{"formula": "a P vacancy with added H near the interface of Al2O3 on In-terminated InP(001)", "case": "2.0 Å into the InP from interface 1, the upper cation-terminated (001) face of InP against Al2O3", "xc": "DFT-HSE06", "remark": "one site in one model; includes a wider rearrangement of the stack; not checked against measurements", "binding energy (positive if bound) relative to interstitial H 9.1 Å into the InP (Fermi level at the CBM of InP) [eV]": 1.51}